DFT results

With rVV10, we obtain for Pd2Se3 in R-3m a ΔE_f of -0.2 eV per atom.